DFT results

MgGdPd4In2 [R-3m]
functional: GGA-PBEsol
ρ_calc: 9.801 g/cm3
average nearest-neighbor distance: 2.748 Å
unit-cell parameter a: 4.648 Å
lattice parameter c: 22.73 Å
average of the 14 shortest interatomic distances from the Gd site: 3.073 Å

Mg4GaIn5 [P4/mmm, No. 123]
functional: r²SCAN
ρ_calc: 5.465 g/cm3
average nearest-neighbor distance: 3.137 Å
unit-cell parameter a: 3.222 Å
lattice parameter c: 21.69 Å
average of the 12 shortest interatomic distances from the In site: 3.171 Å

Zr4Au [C2/m, No. 12]
functional: r²SCAN
ρ_calc: 8.554 g/cm3
average nearest-neighbor distance: 2.961 Å
unit-cell parameter a: 11.00 Å
b-axis length: 3.298 Å
lattice parameter c: 7.742 Å
β (conventional cell): 129.0 degrees

Co7AgCuSn3 [Imm2]
functional: r²SCAN
ρ_calc: 9.405 g/cm3
average nearest-neighbor distance: 2.564 Å
unit-cell parameter a: 4.238 Å
b-axis length: 4.272 Å
lattice parameter c: 18.33 Å
average distance from the Co site to its first coordination shell: 2.761 Å

Ag2SnWO6 [R3, No. 146]
functional: HSE
ρ_calc: 7.327 g/cm3
average nearest-neighbor distance: 2.032 Å
unit-cell parameter a: 5.397 Å
lattice parameter c: 16.56 Å
average of the 6 shortest interatomic distances from the Sn site: 2.069 Å

SnIr3O8 [Immm, No. 71]
functional: r²SCAN
ρ_calc: 10.35 g/cm3
average nearest-neighbor distance: 1.979 Å
unit-cell parameter a: 6.365 Å
b-axis length: 6.432 Å
lattice parameter c: 6.455 Å
average of the 6 shortest interatomic distances from the Sn site: 2.046 Å

LaLuN2 [P4/mmm, No. 123]
functional: r²SCAN
ρ_calc: 8.769 g/cm3
average nearest-neighbor distance: 2.528 Å
unit-cell parameter a: 3.579 Å
lattice parameter c: 5.055 Å
average of the 6 shortest interatomic distances from the N site: 2.530 Å

Nb2Ni2In [P4/mbm, No. 127]
functional: r²SCAN
ρ_calc: 8.994 g/cm3
average nearest-neighbor distance: 2.547 Å
unit-cell parameter a: 6.933 Å
lattice parameter c: 3.212 Å
average of the 11 shortest interatomic distances from the Ni site: 2.723 Å